[r²SCAN with HSE06 band edges] PtAs2 (space group Pa-3), S on As's site (remark: further charges may be stable): transition level above valence band (+1/0) = 0.61 eV, transition level below conduction band (+1/0) = 0.00 eV
[r²SCAN+rVV10 with HSE06 band edges] monoclinic SiAs (space group C2/m), N at the As position, site 4i at 0.33 0 0.33, in the growth that favours it most: formation energy with Fermi level in mid gap = 1.65 eV
[r²SCAN with HSE06 band edges] CaTe2O5 (space group P21/c), Cl on O's site, site 4e at 0.48 0.61 0.09: transition level above valence band (+1/0) = 2.59 eV, transition level below conduction band (+1/0) = 2.13 eV, transition level above valence band (0/-1) = 3.02 eV, transition level below conduction band (0/-1) = 1.70 eV
[r2SCAN] La5Pt2O12 (space group C2/m), (11-2) face, outermost layer O, subsurface PtO4, O and 5 La: surface energy = 0.86 J/m2
[r2SCAN] beta-Ga2O3 (space group C2/m), C at the O position paired with an O-site vacancy (remark: the host may rearrange around C_O–v_O(+4)): metastable transition level above valence band (+5/+4) = 0.35 eV, metastable transition level above valence band (+4/+3) = 1.35 eV
[r²SCAN with HSE06 band edges] Na3As-type Li3P, O at the P position: transition level above valence band (+1/0) = 1.27 eV, transition level below conduction band (+1/0) = 0.04 eV
[r2SCAN] α-Sn (space group Fd-3m), (100) surface, ending in Sn over Sn: tensile surface stress averaged over directions = 0.4 N/m
[r2SCAN] LiLa4CuO8 (space group Cmmm), (110) face, outermost layer a half layer of Li, subsurface La: surface energy = 0.98 J/m2
[r2SCAN] Sc5Se6 (space group C2/m), single Sc ↔ Se site swap, charge: 0 (remark: ends as another defect, in which an exchanged atom lies far from the site that it was given): energy to exchange two nearby atoms = 5.91 eV
[r2SCAN] BaCuO2 (space group Cmcm), (111) face, outermost layer a half layer of Cu, subsurface O: moment within spheres of topmost atoms (Cu) = 0.18 μB
[r2SCAN] YbSb2S4 (space group Pnma), (101) face, outermost layer S, subsurface Sb: tensile surface stress averaged over directions = 0.0 N/m
[HSE06] rutile-type PdF2 (space group P4_2/mnm), (100) face, outermost layer F, subsurface Pd, from the bulk band edges: electron affinity = 4.97 eV
[HSE06] ScMnAsO (space group P4/nmm), (102) face, outermost layer MnO, subsurface As, from the bulk band edges: ionization potential = 4.70 eV
[r2SCAN] SrSi6 (space group Cmcm), (001) face, outermost layer a half layer of Sr, subsurface Si: tensile surface stress averaged over directions = 3.1 N/m
[r2SCAN] HfO2 (space group Pca21), Ni migration by the interstitial mechanism, polar orthorhombic, charge +2, unpaired electrons: 2: migration barrier (along [0 0 1]) = 2.24 eV, upper bound on the migration barrier (within the (0 1 0) plane) = 2.69 eV, upper bound on the migration barrier (in all three dimensions) = 3.68 eV
[r2SCAN] maricite-type AgMgVO4, neutral Ag-site vacancy, Ag-rich: unrelaxed formation energy = 1.26 eV
[r²SCAN with HSE06 band edges] Ca4TiN4 (space group P-1), N-site vacancy, site 2i at 0.03 0.29 0.89 (remark: further charges may be stable): zero phonon line (electron capture at charge +3) = 1.57 eV, relaxation energy (electron capture at charge +3) = 0.42 eV, mean phonon energy (electron capture at charge +3) = 46 meV, lower bound on the Huang Rhys factor (electron capture at charge +3) = 9.0, classical barrier to nonradiative capture (electron capture at charge +3) = 0.81 eV, emission peak if radiative (electron capture at charge +3) = 1.16 eV
[r²SCAN+rVV10 with HSE06 band edges] CaGa2Se4 (space group I422), Li on Ca's site (remark: further charges may be stable): transition level above valence band (0/-1) = 0.35 eV, transition level below conduction band (0/-1) = 2.28 eV
[HSE06] SiSe2 (space group P2_1/c), Mn at the Si position, site 4e at 0.34 0.15 0.72: transition level above valence band (+1/0) = 0.02 eV, transition level below conduction band (+1/0) = 3.07 eV, transition level above valence band (0/-1) = 1.03 eV, transition level below conduction band (0/-1) = 2.06 eV, transition level above valence band (-1/-2) = 2.16 eV, transition level below conduction band (-1/-2) = 0.93 eV
[HSE06] SrMo0.75Ru0.25O3 (space group P4/mmm), configurationally random alloy: calculated band gap = 0.00 eV
[r2SCAN] alpha-WO3 (space group P4/nmm), (101) face, outermost layer a half layer of O, subsurface O, from the bulk band edges: electron affinity = 7.81 eV [measured: WO3 (P21/c): electron affinity = 6.4 eV]
[r2SCAN] half-Heusler MnIrSb, (100) face, outermost layer a half layer of Ir, subsurface MnSb: moment within spheres of topmost atoms (Mn) = 3.96 μB
[r2SCAN] CuB2S4O16 (space group P-1), neutral Cu-site vacancy, Cu-rich: unrelaxed formation energy = 5.50 eV
[r²SCAN+rVV10] BaHf4S8 (space group R-3m), (01-12) surface, ending in 2 S over 2 Hf: work function = 4.60 eV